First-principles data

[GGA-PBEsol] TiNi₅Cu₂ in I4/mmm, neutral Vac(Ti), 32-atom cell: D(E) averaged from about 0.4 eV below to about 0.4 eV above E_F = 1.063 states/eV per atom, spin polarization near the Fermi level = -15.45 %, net spin magnetisation per cell = 2.855 Bohr magnetons, largest on-site spin moment = 0.211 Bohr magnetons
[rev-vdW-DF2] BaBi₃ in Pm3̄m (remark: doubtful): D(E) averaged from about 0.4 eV below to about 0.4 eV above E_F = 0.581 states/eV per atom
[DFT-LDA] Y₄SiAs₂Se in I4̄m2, Sb(As) (site 2 of 2), 1 in 8: D(E) averaged from about 0.4 eV below to about 0.4 eV above E_F = 0.200 states/eV per atom
[DFT-LDA] ScZrSnC in P6̄m2, N(C), 1 in 8: D(E) averaged from about 0.4 eV below to about 0.4 eV above E_F = 0.345 states/eV per atom
[r²SCAN] Au₄Ag₇Sb in C2/m, neutral Vac(Ag) (site 3 of 4), 36-atom cell: D(E) averaged from about 0.4 eV below to about 0.4 eV above E_F = 0.256 states/eV per atom
[HSE03] HfZrTaS₆ in P312, neutral Taᵢ, 27-atom cell: D(E) averaged from about 0.4 eV below to about 0.4 eV above E_F = 0.282 states/eV per atom
[AM05] NiCu₆Zn in P4/mmm, neutral Vac(Zn), 32-atom cell: D(E) averaged from about 0.4 eV below to about 0.4 eV above E_F = 0.394 states/eV per atom
[r²SCAN+SOC] Sc5SnBi4 in I4/m: D(E) averaged from about 0.4 eV below to about 0.4 eV above E_F = 0.312 states/eV per atom